The (100) face of cerium(III) telluride (Ce2Te3) in Pnma was studied in r²SCAN, where its non-dissociative H2 adsorption energy with the r2SCAN functional equals -0.11 eV.